DFT results

At the r2SCAN meta-GGA level, Co at the (10-13)[1-210] symmetric tilt grain boundary in hcp Ru (substituting for Ru, 2.25 solute atoms per nm²) shows a minimum Co-Ru distance of 2.47 Å, a QTAIM (Bader) atomic charge of the Co solute of 0.20 e and a GB expansion along the plane normal, referenced to the clean GB of -0.04 Å.